First-principles data

Formula & Case & Functional & Rh-O bond length in the transition state (breaking bond) [angstrom] & abs(ν$_{imag}$) at the TS, rigid slab [cm⁻¹] & Transition-state net Bader charge of the adsorbate [e] & ZPE correction to E$_a$,fwd [eV] \\
\hline
fragmentation of surface-bound Rh(acac)(CO) into Rh(CO) and acac adsorbates on rhodium (211) & acac: acetylacetonate & rev-vdW-DF2 & 2.96 & 60 & -0.71 & -0.01 \\